Q: What does BLYP give for a (100)-oriented surface of tetragonal Sc2AlSi2 (space group P4/mbm) (9.8 Å thick film) (remark: doubtful: it includes the strain energy of another functional's geometry)?
A: The γ_surf is 1.08 J/m2.

Q: What does HISS give for monoclinic CdSnGe2O6 (space group C2/c)?
A: The calculated smallest direct gap is 2.560 eV and the hole conductivity effective mass (directional harmonic mean) is 1.341 m₀.

Task: estimate the MACE-MPA-0 (machine-learned potential) result for triclinic ZnCdGe2As4 (space group P1).
Answer: atomic volume 24.9 Å^3/atom

Q: What does hybrid DFT (HSE06) give for hexagonal Sc6CuTeSe (space group P-6)?
A: The bulk modulus B0 is 77 GPa.

Task: estimate the HSE03 result for a neutral Al vacancy in Pd9Al2Bi (space group P4/mmm) (48-atom cell).
Answer: average DOS within approximately ±0.4 eV of the Fermi level 0.446 states/eV per atom

Q: What does hybrid DFT (HSE06) give for the (100) surface of Ta3W2Mo3 (space group Immm) (8.0 Å film) (remark: doubtful: it includes the strain energy of another functional's geometry)?
A: The γ_surf is 3.79 J/m2.

Q: What does hybrid DFT (HSE06) give for BV2 (space group P-3m1)?
A: The average DOS within approximately ±0.4 eV of the Fermi level is 0.451 states/eV per atom.

Task: estimate the hybrid DFT (HSE06) result for a 2D form of monoclinic RuTlOCl4 (space group C2/m) (layer count 1) (remark: doubtful: it includes the strain energy of another functional's geometry).
Answer: E_f -0.71 eV per atom

Task: estimate the DFT (PBEsol) result for La substituting for Zr in cubic BaZrO3 (space group Pm-3m) (1 in 8).
Answer: net μ_spin per cell 0.998 μ_B and largest atomic spin magnetic moment 0.117 μ_B

Q: What does DFT (r2SCAN) give for a Mg-on-Ge substitution (Mg_Ge) in tetragonal GeSe2 (space group I-42d) (substitution level 1/16)?
A: The energy of substitution is 0.38 eV.

Task: estimate the mBEEF result for a neutral missing Al atom (v_Al) in rhombohedral FeAlF6 (space group R-3) (32-atom host supercell).
Answer: net μ_spin per cell 17 μ_B and largest atomic spin magnetic moment 4.333 μ_B

Task: estimate the DFT (r2SCAN) result for a neutral Si-on-Pt antisite (site 2 of 3) in Sc2Pt4ZnSi3 (space group P-4m2) (30-atom cell).
Answer: mean outward displacement of first-shell atoms from the defect site 0.028 Å and maximum host-atom displacement 0.066 Å

Q: What does hybrid DFT (HSE06) give for a Ge-on-In substitution (Ge_In) (next to 2 P and 2 Te) in tetragonal AgIn3P2Te2 (space group P-4m2) (substitution level 1/12) (remark: doubtful: it includes the strain energy of another functional's geometry)?
A: The energy of substitution is 1.59 eV.

Task: estimate the DFT (PBEsol) result for a (101)-oriented surface of tetragonal Ti5AuIn4 (space group P4/mmm) (11.7 Å thick film).
Answer: γ_surf 1.74 J/m2

Task: estimate the DFT (PBEsol) result for the (100) surface of HfCo4Ge6 (space group I-42m) (9.2 Å film).
Answer: calculated band gap Eg 0.00 eV

Q: What does DFT (LDA) give for a Ge-on-Si substitution (Ge_Si) in monoclinic Hg4SiSe6 (space group Cc) (substitution level 1/4)?
A: The calculated HOMO-LUMO gap is 0.097 eV.